DFT results

When B2 YAu (space group Pm-3m) is calculated with PBEsol, the C44 is 37.56 GPa, the direction-averaged Drude plasma frequency is 5.378 eV, the product of resistivity and electron mean free path, averaged over directions is 11.85 10⁻¹⁶ Ω m², the Hill-averaged Poisson ratio is 0.348, the longitudinal sound velocity vl (polycrystalline) is 3.626 km s⁻¹ and the aggregate shear-wave velocity VS is 1.751 km s⁻¹.
We ran PBE on Fe (space group Fm-3m) (remark: doubtful) and found that its C44 is 249.9 GPa, its Hill-averaged Poisson ratio is 0.244, its longitudinal sound velocity vl (polycrystalline) is 7.606 km s⁻¹, its aggregate shear-wave velocity VS is 4.429 km s⁻¹ and its Debye temperature (elastic) is 673.2 K. As measured, Fe (Im-3m) has a longitudinal speed of sound of 5.96 km/s. As measured, Fe (bcc, Im-3m) has a Poisson's ratio of 0.3. As measured, Fe (phase not stated) has a Debye temperature of 453 K (32 to 95 K, calorimetric, heat capacity Debye fit). As measured, Fe (α, Im-3m) has a transverse speed of sound of 3.24 km/s (298 K).
We ran PET-OMat-S (machine-learned potential) on Hf2Zr3Pb (space group P-6m2) and found that its C44 is 39.61 GPa.
We ran PBE on CsCl-type LaZn and found that its C44 is 35.42 GPa, its Hill-averaged Poisson ratio is 0.264, its longitudinal sound velocity vl (polycrystalline) is 3.591 km s⁻¹, its aggregate shear-wave velocity VS is 2.032 km s⁻¹ and its Debye temperature (elastic) is 225.1 K.
When ZnSe (space group P63mc) (in the ZnS lattice) is calculated with PET-OMAD-S (machine-learned potential), the C44 is 20.14 GPa.
We ran PET-OMat-S (machine-learned potential) on Pd3Ni5Ge2Si2 (space group P3m1) and found that its C44 is 45.85 GPa, its Hill-averaged Poisson ratio is 0.377, its longitudinal sound velocity vl (polycrystalline) is 4.483 km s⁻¹, its aggregate shear-wave velocity VS is 1.992 km s⁻¹ and its Debye temperature (elastic) is 284.2 K.
When CuAu-ordered In0.5Ga0.5Sb is calculated with PBEsol, the C44 is 30.09 GPa, the Hill-averaged Poisson ratio is 0.286, the calculated Vickers hardness (empirical relation) is 3.506 GPa, the longitudinal sound velocity vl (polycrystalline) is 3.710 km s⁻¹, the aggregate shear-wave velocity VS is 2.031 km s⁻¹ and the Debye temperature (elastic) is 213.3 K.
We ran MACE-MPA-0 (machine-learned potential) on Ag4SrP2 (space group R-3m) and found that its C44 is 22.16 GPa, its Hill-averaged Poisson ratio is 0.362, its longitudinal sound velocity vl (polycrystalline) is 3.667 km s⁻¹, its aggregate shear-wave velocity VS is 1.704 km s⁻¹ and its Debye temperature (elastic) is 209.9 K.
We ran PET-OMat-S (machine-learned potential) on SrLi2Ga (space group R-3m) and found that its C44 is 10.01 GPa, its Hill-averaged Poisson ratio is 0.315, its longitudinal sound velocity vl (polycrystalline) is 3.308 km s⁻¹, its aggregate shear-wave velocity VS is 1.720 km s⁻¹ and its Debye temperature (elastic) is 196.9 K.
When PdRu (space group P4/mmm) is calculated with PET-OMat-S (machine-learned potential), the C44 is 156.2 GPa, the Hill-averaged Poisson ratio is 0.279, the longitudinal sound velocity vl (polycrystalline) is 5.616 km s⁻¹, the aggregate shear-wave velocity VS is 3.108 km s⁻¹ and the Debye temperature (elastic) is 423.4 K.
When TiTaW2Mo4 (space group P4/mmm) is calculated with PET-OMAD-S (machine-learned potential), the C44 is 66.85 GPa.
When YAlN2 (space group R-3m) is calculated with PET-MAD-S 1.6 (machine-learned potential), the C44 is 115.6 GPa.
We ran PET-OMat-S (machine-learned potential) on NiWF6 (space group R-3) and found that its C44 is 32.58 GPa, its Hill-averaged Poisson ratio is 0.165, its longitudinal sound velocity vl (polycrystalline) is 3.132 km s⁻¹, its aggregate shear-wave velocity VS is 1.983 km s⁻¹ and its Debye temperature (elastic) is 267.8 K.
When WMo2N3 (space group P63/mmc) is calculated with PET-OMat-S (machine-learned potential), the C44 is 276.1 GPa, the Hill-averaged Poisson ratio is 0.240, the longitudinal sound velocity vl (polycrystalline) is 7.483 km s⁻¹, the aggregate shear-wave velocity VS is 4.375 km s⁻¹ and the Debye temperature (elastic) is 668.3 K.
We ran MACE-MPA-0 (machine-learned potential) on PdSe (space group P42/m) and found that its C44 is 20.33 GPa.
We ran PBEsol on PtSe (space group Fm-3m) (on the lattice of PdSe) and found that its C44 is 9.97 GPa and its Hill-averaged Poisson ratio is 0.403.
We ran MACE-MPA-0 (machine-learned potential) on HfW5CN5 (space group P3m1) and found that its C44 is 172.8 GPa, its Hill-averaged Poisson ratio is 0.315, its longitudinal sound velocity vl (polycrystalline) is 6.347 km s⁻¹, its aggregate shear-wave velocity VS is 3.297 km s⁻¹ and its Debye temperature (elastic) is 503.3 K.
We ran LDA on delta-TaN and found that its C44 is 69.82 GPa, its Hill-averaged Poisson ratio is 0.335, its longitudinal sound velocity vl (polycrystalline) is 5.977 km s⁻¹, its aggregate shear-wave velocity VS is 2.980 km s⁻¹ and its Debye temperature (elastic) is 458.4 K.
We ran PET-OMAD-S (machine-learned potential) on Al3PAs2 (space group P3m1) and found that its C44 is 32.58 GPa.
When Cd6Se5Te (space group R3) is calculated with PET-OMAD-S (machine-learned potential), the C44 is 12.20 GPa, the Hill-averaged Poisson ratio is 0.369, the longitudinal sound velocity vl (polycrystalline) is 3.430 km s⁻¹, the aggregate shear-wave velocity VS is 1.563 km s⁻¹ and the Debye temperature (elastic) is 170.5 K.
We ran MACE-MPA-0 (machine-learned potential) on In3PSb2 (space group I-4m2) and found that its C44 is 26.27 GPa.
When SnSi5C4Ge2 (space group P3m1) is calculated with PET-OMat-S (machine-learned potential), the C44 is 56.33 GPa.
When Li3PTe4 (space group I-42m) is calculated with PET-OMAD-S (machine-learned potential) (remark: doubtful: it relaxed to a cell whose proportions differ from the given one's by over 8%), the C44 is 11.88 GPa.
When zincite (ZnO) is calculated with rigid-ion Morse (force field), the C44 is 43.19 GPa, the Hill-averaged Poisson ratio is 0.380, the longitudinal sound velocity vl (polycrystalline) is 5.909 km s⁻¹, the aggregate shear-wave velocity VS is 2.597 km s⁻¹ and the Debye temperature (elastic) is 385.3 K. In the lab, it shows a C44 of 42.47 GPa (hexagonal, single crystal, 298 K), a Poisson's ratio of 0.353 (wurtzite, single crystal, 298 K, Hill average from single-crystal constants, ultrasonic pulse), a longitudinal speed of sound of 6.33 km/s, a transverse speed of sound of 2945 m/s (wurtzite) and a Debye temperature of 415 K.
We ran PET-MAD-S 1.6+D3(BJ) (machine-learned potential) on Se (space group P3121) (remark: doubtful: it relaxed to a cell whose proportions differ from the given one's by over 8%) and found that its C44 is 15.00 GPa and its Hill-averaged Poisson ratio is 0.245. Experiment gives Se (P3121) a C44 of 14.9 GPa (hexagonal, single crystal, 300 K) and a Poisson's ratio of 0.27 (from measured elastic constants, ultrasonic).
When NiAg2Cu4 (space group I4mm) is calculated with EAM (force field) (remark: doubtful: it relaxed to a cell whose proportions differ from the given one's by over 8%), the C44 is 61.79 GPa.
When NbZn3 (space group Pm-3m) (on the lattice of VZn3) is calculated with PBEsol, the C44 is 134.6 GPa, the Hill-averaged Poisson ratio is 0.282, the longitudinal sound velocity vl (polycrystalline) is 6.237 km s⁻¹, the aggregate shear-wave velocity VS is 3.438 km s⁻¹ and the Debye temperature (elastic) is 480.9 K.
When HfTi2CN2 (space group P-3m1) is calculated with PET-OMat-S (machine-learned potential), the C44 is 172.2 GPa, the Hill-averaged Poisson ratio is 0.227, the longitudinal sound velocity vl (polycrystalline) is 7.541 km s⁻¹, the aggregate shear-wave velocity VS is 4.481 km s⁻¹ and the Debye temperature (elastic) is 672.5 K.
When MnHgTe2 (space group P-4m2) is calculated with MACE-MPA-0 (machine-learned potential) (remark: not the ground state), the C44 is 17.58 GPa.
We ran Stillinger-Weber (force field) on Cd3Hg3S5Se (space group P3m1) and found that its C44 is 27.06 GPa, its Hill-averaged Poisson ratio is 0.292, its longitudinal sound velocity vl (polycrystalline) is 4.015 km s⁻¹, its aggregate shear-wave velocity VS is 2.176 km s⁻¹ and its Debye temperature (elastic) is 245.8 K.
We ran PET-OMat-S (machine-learned potential) on TaMoN2 (space group P-6m2) and found that its C44 is 161.7 GPa, its Hill-averaged Poisson ratio is 0.279, its longitudinal sound velocity vl (polycrystalline) is 7.059 km s⁻¹, its aggregate shear-wave velocity VS is 3.909 km s⁻¹ and its Debye temperature (elastic) is 590.9 K.
When KLaSn2Se6 (space group P4/mmm) is calculated with PET-OMat-S (machine-learned potential), the C44 is 8.11 GPa.